Calculated properties

Calculations on intermetallic MoRu [P-6m2, No. 187] ((0001)-plane biaxial strain: +1.2%) with DFT-PBE yield a density of states within about 0.2 eV of the Fermi energy of 0.998 states/eV per atom, a mean magnitude of the group velocity on the Fermi surface of 4.662 10⁵ m/s, a strain energy of 7.619 meV/atom and a mean biaxial stress (tension positive) of 6.211 GPa.
Calculations on intermetallic CrAuZn2 [P4/mmm, No. 123] with DFT-PBEsol (remark: not the ground state) yield a density of states within about 0.2 eV of the Fermi energy of 0.465 states/eV per atom, a mean magnitude of the group velocity on the Fermi surface of 4.121 10⁵ m/s, a spin polarization ratio near the Fermi energy of -14.49 % and a maximum site-projected spin moment of 3.119 μ_B.
With DFT-PBEsol, we obtain for PbZnSSe [P4/mmm] a density of states within about 0.2 eV of the Fermi energy of 0.216 states/eV per atom and a mean magnitude of the group velocity on the Fermi surface of 7.205 10⁵ m/s.
Calculations on Fe2CoNiB2 (iron cobalt nickel boride) [Fmm2, No. 42] (biaxially strained by +2.25% in the (001) plane, cell otherwise fixed) with DFT (LDA) (remark: doubtful) yield a density of states within about 0.2 eV of the Fermi energy of 1.074 states/eV per atom and a strain energy of 13.06 meV/atom.
With BLYP, we obtain for Mn2SeTe [P-6m2] (+0.5% biaxial strain in the (11-20) plane) (remark: doubtful) a density of states within about 0.2 eV of the Fermi energy of 0.105 states/eV per atom.
Calculations on AuTlTe2 (gold thallium telluride) [I-4m2, No. 119] with DFT-r2SCAN yield a density of states within about 0.2 eV of the Fermi energy of 0.566 states/eV per atom and a mean magnitude of the group velocity on the Fermi surface of 5.663 10⁵ m/s.
Calculations on 3R-CuO2Sc (at p = 6 GPa) with DFT-PBE yield a density of states within about 0.2 eV of the Fermi energy of 1.051 states/eV per atom.
Calculations on intermetallic LiRuGa2 [Fm-3m, No. 225] with DFT-PBE yield a density of states within about 0.2 eV of the Fermi energy of 0.405 states/eV per atom and a mean magnitude of the group velocity on the Fermi surface of 7.185 10⁵ m/s.
Calculations on Mn2CoGaN (manganese cobalt gallium nitride) [P4/mmm, No. 123] with DFT-PBE yield a density of states within about 0.2 eV of the Fermi energy of 0.846 states/eV per atom, a spin polarization ratio near the Fermi energy of 9.30 % and a maximum site-projected spin moment of 1.340 μ_B.
With DFT-PBE, we obtain for ZrMoN2 [P-6m2] (-1% biaxial strain in the (0001) plane) a density of states within about 0.2 eV of the Fermi energy of 0.435 states/eV per atom and a mean magnitude of the group velocity on the Fermi surface of 2.631 10⁵ m/s.
Calculations on intermetallic LuRhCo [Imma, No. 74] ((001)-plane biaxial strain: +3%) with DFT-PBE yield a density of states within about 0.2 eV of the Fermi energy of 0.999 states/eV per atom, a spin polarization ratio near the Fermi energy of -37.18 % and a maximum site-projected spin moment of 1.355 μ_B.
With DFT-r2SCAN, we obtain for B2 MnNi [Pm-3m] a density of states within about 0.2 eV of the Fermi energy of 0.495 states/eV per atom, a mean magnitude of the group velocity on the Fermi surface of 4.804 10⁵ m/s, a spin polarization ratio near the Fermi energy of -38.50 % and a maximum site-projected spin moment of 3.835 μ_B.